Calculated properties

## La₃Ga₃Al₈ (space group Immm, orthorhombic), Pb-for-Ga substitution (PbGa) (12-fold site), 1 in 9
SG4 results
mean density of states in a window of roughly ±0.4 eV centred on E_F: 0.384 states/eV per atom